Simulation summary

When Zn2AgCu (space group P4/mmm) is calculated with DFT-r2SCAN, the L* is 84, the a* value is 16, the b* (CIELAB color) is 12 and the CIELAB chroma C* is 20.
When PdRb2I4 (space group P4/mmm) is calculated with r2SCAN+rVV10, the conduction-band effective mass parallel to the ab plane is 0.46 mₑ and the electron effective mass along the c axis is 5.6 mₑ.
We ran r2SCAN+rVV10 shifted to the HSE06 gap on bismuth(III) selenide (space group C2/m) and found that its computed E_onset − Eg is 0.45 eV, its optical absorption edge at 10 μm⁻¹ (direct transitions only) is 1.77 eV, its direct-transition absorption coefficient α(589 nm) is 30 per μm and its ideal solar cell efficiency for a 0.5 μm thick absorber with direct absorption only is 20.7 %.
When AlZrY2 (space group Imm2) is calculated with DFT-r2SCAN, the volume-specific absorption cross-section σ_abs/V of a small sphere in H₂O (400–700 nm) is 15 μm²/μm³ and the volume-specific absorption cross-section σ_abs/V of a small sphere in H₂O (700–1350 nm) is 5.5 μm²/μm³.
When YPdGa (space group P-6m2) is calculated with DFT-r2SCAN, the electronic DOS at the Fermi energy is 0.55 per eV per atom.
We ran DFT-r2SCAN on Ga2Ir3Nb (space group P4/mmm) and found that its enthalpy of formation is -0.57 eV per atom.
When Cu2TbGdO2Te2 (space group P4mm) is calculated with DFT-r2SCAN, the conduction-band effective mass parallel to the ab plane is 4.2 mₑ and the electron effective mass along the c axis is 1.3 mₑ.
When IrSiSe (space group P21/c) is calculated with DFT-r2SCAN, the band gap pressure coefficient is 14.9 meV/GPa, the computed change in band gap per unit volumetric strain is -2.32 eV, the computed aV (lowest direct gap) is -2.22 eV and the K is 156 GPa.
We ran r2SCAN+U on MnBaAsO6 (space group P312) and found that its As–O nearest-neighbor distance is 1.83 Å, its Mn–O nearest-neighbor distance is 1.88 Å and its Ba–O nearest-neighbor distance is 2.68 Å.
We ran DFT-r2SCAN on Cu3NiLa3 (space group C2/m) and found that its Cu 3d electron count per atom (filled states) is 9.7 and its centroid of the occupied Cu 3d PDOS (EF = 0) is -3.24 eV.
We ran DFT-r2SCAN on GaMnTaC (space group P-3m1) and found that its enthalpy of formation is -0.35 eV per atom.
When La5As4Se (space group Immm) is calculated with r2SCAN+rVV10, the ρλ figure of merit along the worst transport axis is 46.1 ×10⁻¹⁶ Ω m².
When In3FeSc3Ge2 (space group P-62m) is calculated with DFT-r2SCAN, the Ge NQCC (absolute value) is 31.3 MHz and the position of the highest-frequency peak in the germanium NQR spectrum is 5.22 MHz.
We ran r2SCAN+U on KU2P3O12 (space group R-3c) and found that its P 3p electron count per atom (filled states) is 1.0, its centroid of the occupied P 3p PDOS (E_VBM = 0) is -6.79 eV, its O 2p electron count per atom (filled states) is 4.9 and its centroid of the occupied O 2p PDOS (E_VBM = 0) is -4.48 eV.
When Sc3Ga (space group P63/mmc) is calculated with DFT-r2SCAN, the magnetization is 0.25 T and the DOS spin polarization at EF is 73 %.
We ran r2SCAN+rVV10 shifted to the HSE06 gap on CaAg2K2Cl6 (space group C2/m) and found that its refractive index n for 589 nm light polarised at 5° to the c axis is 1.70, its refractive index for 589 nm light polarised parallel to the b-axis is 1.71 and its 589 nm index of refraction with vibration direction approximately normal to (100) is 1.76.
When Co4TaSc (space group F-43m) is calculated with DFT-r2SCAN, the ħω_p (intraband, unscreened) is 3.07 eV, the energy of the lowest plasmon mode is 16.28 eV, the localized surface plasmon resonance quality factor −ε1/ε2 at 633 nm is 0.08, the solar absorptance of an opaque sample is 37 %, the luminous transmittance of a 10 nm thick film is 15 % and the absorptive part ε2 of the interband dielectric function averaged from 800 to 2500 nm is 52.
We ran r2SCAN+rVV10 on Tl2YAcS4 (space group P2/m) and found that its effective mass of electrons is 1.20 mₑ.
When C14H10MnN6O4 (space group Cc) is calculated with r2SCAN+rVV10, the mean atomic spin moment of manganese including its induced spin density is 5 μ_B.
We ran DFT-r2SCAN on Mn2MgSe3 (space group Immm) and found that its main component Vzz of the EFG tensor at Mg is -0.011 ×10²¹ V/m², its EFG asymmetry parameter η at the Mg site is 0.12, its Mg NQCC (absolute value) is 0.055 MHz, its position of the highest-frequency peak in the magnesium NQR spectrum is 0.016 MHz, its main component Vzz of the EFG tensor at Mn is -0.024 ×10²¹ V/m² and its EFG asymmetry parameter η at the Mn site is 0.03.
When Al2Pt4Y3 (space group C2/m) is calculated with DFT-r2SCAN, the computed band gap in the presence of spin-orbit coupling is 0.00 eV.
We ran r2SCAN+rVV10 on Na2KRbI4 (space group P2/m) and found that its Na–I nearest-neighbor distance is 3.23 Å, its K–I nearest-neighbor distance is 3.51 Å and its Rb–I nearest-neighbor distance is 3.56 Å.
When Pd5Ag5Au2 (space group C2/m) is calculated with DFT-r2SCAN, the computed Eg is 0.00 eV.
When Au6Cu5Si (space group Immm) is calculated with DFT-r2SCAN, the copper 3d density of states at the Fermi energy per eV per copper atom is 0.11, the gold 5d density of states at the Fermi energy per eV per gold atom is 0.092 and the silicon 3p density of states at the Fermi energy per eV per silicon atom is 0.45.